Computed values

When the Si-for-C substitution in the near-interface region of SiO2 on polar-oriented 4H-SiC (3.8 Å beneath the SiO2-covered (0001) Si face of 4H-SiC, interface 1, site coordinated to 4 Si) is calculated with HSE (remark: one site in one model; this method missed its lab check), the a_iso (29Si, atom with the most spin, q = +2) is -1.5 MHz.

We ran RPBE on Cu_Al-V_Al pair in trigonal Cu2Al3 [No. 164] (remark: the same calculation in r2SCAN missed its lab check on diffusion in compounds; its lowest form is Cu vacancy plus 2 × Cu on Al's site; a lower path may exist) and found that its Em in the basal plane is 1.00 eV, its basal-plane diffusion activation energy Q, E_f + Em, stoichiometric composition at 300 °C is 1.16 eV, its migration energy in the basal plane, referenced to the lowest-energy metastable state on the migration path is 0.60 eV, its saddle-point energy relative to the unreconstructed defect, in the basal plane is 0.70 eV, its migration barrier along c is 1.02 eV and its activation enthalpy for diffusion parallel to c, ΔHf + ΔHm, at stoichiometry and 300 °C is 1.19 eV.